Calculated properties

C-site Y (YC) in 3C-SiC [F4̄3m] (q = +3, Y relaxed off-site, no electron–phonon scattering) was studied in HSE06 (partly with r2SCAN force constants) + T-matrix and Boltzmann transport (remark: the same calculation in r2SCAN missed its lab check on dopants that give free carriers; the defect's scattering is probably a little low; may not be converged in the phonon mesh; from a small supercell, whose images affect the defect strongly), where its lattice thermal conductivity at 300 K (1e17 defects/cm³) equals 537 W/(m K), its lattice thermal conductivity at 300 K (1e18 defects/cm³) equals 505 W/(m K), its lattice thermal conductivity at 300 K (1e19 defects/cm³) equals 354 W/(m K) and its lattice thermal conductivity at 300 K (1e20 defects/cm³) equals 136 W/(m K).